{"formula": "V_O near the a-HfO₂/a-InGa₃Zn₂O₈ interface", "case": "layer: amorphous InGa₃Zn₂O₈, distance from interface 2: 0.7 Å, bonded atoms: 1 Ga + 1 Hf + 1 Zn", "xc": "HISS", "remark": "one site in one model; not converged with the cell's size; a lower structure may be missing; the same calculation in HSE06 missed its lab check", "effective correlation energy U_eff at charge state +1 [eV]": -1.47}
{"formula": "a-In–Ga–Zn–O with cation ratio In:Ga:Zn = 4:2:3", "case": "Zn atom (bonded to 4 O; 3.47 Å from the defect) at an O vacancy holding one H (charge -1; as H on metal; the missing O was bonded to 2 In and 1 Ga; nearest metals In at 1.9 Å, In at 2.1 Å, Ga at 2.9 Å, In at 3.1 Å and Ga at 3.2 Å)", "xc": "r²SCAN", "remark": "such values missed their lab check; a learned potential made the glass; it may ionize in a larger cell; metals trap two of the electrons, and in HSE06 such forms are almost never as stable as charge +1; includes a lasting rearrangement of the glass", "⁶⁷Zn NQCC (C_Q) [MHz]": -16.8, "quadrupole asymmetry parameter η": 0.63}
{"formula": "a-Ga-Zn-O (cation ratio Ga:Zn = 5:1)", "case": "O atom (bonded to 3 Ga; 3.15 Å from the defect) at an O vacancy holding two H (charge +2; as one H on metal and a hydroxyl; the missing O was bonded to 3 Ga; nearest metals Ga at 1.8 Å, Ga at 1.9 Å, Ga at 2.2 Å, Ga at 3.4 Å and Ga at 3.7 Å)", "xc": "r²SCAN", "remark": "such values missed their lab check; a learned potential made the glass", "¹⁷O C_Q [MHz]": 5.80, "quadrupole asymmetry parameter η": 0.67}
{"formula": "amorphous InGaZnO4 of low density (5.24 g/cm³)", "case": "O atom (bonded to 1 Ga and 2 Zn at 1.79 to 1.96 Å), defect-free, quenched sample 1", "xc": "HSE06 on r2SCAN geometries", "remark": "such values missed their lab check; a learned potential made the glass; the sign means little, as η is near 1", "¹⁷O C_Q [MHz]": 4.91}
{"formula": "gas-phase reaction IrCp(CO)(PMe3) → IrCp(PMe3) + CO", "xc": "CCSD(T)//PBE0-D3(BJ)", "remark": "not checked against measurements", "reaction enthalpy for bond cleavage at 298 K [kJ mol⁻¹]": 301.7}
{"formula": "gaseous CH2ClCH2Cl", "case": "name: 1,2-dichloroethane", "xc": "ωB97M-V without VV10//ωB97X-D3(BJ)", "μ_tot [D]": 0.00, "orientationally averaged static electronic polarizability [Å3]": 8.40}
{"formula": "beta-Ga₂O₃", "sg": "C2/m, no. 12", "case": "oxygen-site hydrogen, three-coordinate oxygen site bonded to two tetrahedral gallium atoms, defect charge +1, scattering by free carriers excluded, orientationally averaged", "xc": "HSE06 (partly with r2SCAN force constants) + T-matrix and Boltzmann transport", "remark": "the same calculation in r2SCAN missed its lab check on dopants that give free carriers; the defect's scattering is probably a little low", "κ_lat(300 K) at a defect concentration of 1×10¹⁷ cm⁻³ [W/m·K]": 16.2, "κ_lat(300 K) at a defect concentration of 1×10¹⁸ cm⁻³ [W/m·K]": 16.2, "phonon contribution to the thermal conductivity at 300 K with 1 × 10¹⁹ defects per cm³ [W/m·K]": 16.1, "phonon thermal conductivity at 300 K and a defect density of 1 × 10²⁰ cm⁻³ [W/m·K]": 14.9, "κ_ph (T = 300 K, n_def = 1 × 10²¹ cm⁻³) [W/m·K]": 10.7}
{"formula": "aqueous-phase deprotonation step [WO₂(C₂H₄NO₂)(OH)(H₂O)] → [WO₂(C₂H₄NO₂)(OH)₂]⁻ + H⁺", "case": "ligand, in any protonation state: glycinate", "xc": "r2SCAN-D4/SMD//B3LYP-D4 with no outer waters and a literature proton hydration energy", "remark": "the same calculation in ωB97M-V/SMD missed its lab check; the method's mean absolute error on like measurements is 4.0 log units", "−log₁₀ K_a (T = 25 °C)": 1.6}